Calculated properties

Cu2Ni3Ge2 (space group R-3m), (0001) surface, 12.3 Å film
functional: HSE12s
calculated bandgap energy: 0.00 eV

IrMnCrSi (space group F-43m), (110) facet, 8.2 Å film
functional: r2SCAN meta-GGA
remark: doubtful
E_vac − EF: 4.86 eV

Ba6PtAu2Zn (space group R3), neutral Ba vacancy (site 1 of 2), 30-atom cell, from the pure elements
functional: PET-OMat-S (machine-learned potential)
E_form: 1.23 eV

ZnPd2Ti (space group I4/mmm)
functional: HSE06 hybrid DFT
formation energy from the elements: -0.74 eV per atom

Mo2Nb (space group I4/mmm), (001) facet, 19.1 Å film
functional: HSE06 hybrid DFT
calculated bandgap energy: 0.00 eV

In3MgSr8Ba4 (space group I4mm)
functional: DFT-LDA
remark: doubtful: it includes the strain energy of another functional's geometry
formation energy from the elements: -0.15 eV per atom

ordered Hf0.8Zr0.2S1.6Te0.4 (space group C2/m)
functional: rVV10
density of states N(E) averaged over approximately EF ± 0.4 eV: 0.205 states/eV per atom

HfTi4S10 (space group P-3m1)
functional: rVV10
remark: doubtful: the average over energy may be far from the value at the Fermi level itself, and can even change the other way
density of states N(E) averaged over approximately EF ± 0.4 eV: 0.237 states/eV per atom

Sr4Ba8O11N (space group C2)
functional: TASK
calculated energy gap between occupied and unoccupied states: 1.397 eV

CaPd2Sn (space group Pmmn)
functional: DFT (PBEsol)
remark: without LO-TO splitting
highest-frequency Γ mode without LO–TO splitting: 210 1/cm

InAl4P2As3 (space group I-4m2), Ti substituting for In, 1 in 5
functional: MS0
total magnetization of the cell: 1.001 Bohr magnetons
largest on-site spin moment: 0.915 Bohr magnetons

Al2Ga2Co3 (space group R-3m), (0001) facet, 12.8 Å film
functional: DFT (PBEsol)
density of states N(E) averaged over approximately EF ± 0.2 eV: 0.733 states/eV per atom

H2CuFe2As2O10 (space group P-1), P_As defect, 1 in 4
functional: AK13
remark: not the ground state
total magnetization of the cell: 22 Bohr magnetons
largest on-site spin moment: 4.171 Bohr magnetons

ordered Hf0.5Ti1.5CN (space group P4/mmm)
functional: MS2
density of states N(E) averaged over approximately EF ± 0.4 eV: 0.299 states/eV per atom

AgS2 (space group Pa-3), (001) facet, 9.2 Å film
functional: DFT (PBEsol)
surface formation energy: 0.32 J/m2

ScOF (scandium oxyfluoride) (space group Fddd), Ti_Sc defect, 1 in 8
functional: r²SCAN+D3(BJ)
total magnetization of the cell: 1 Bohr magnetons
largest on-site spin moment: 0.756 Bohr magnetons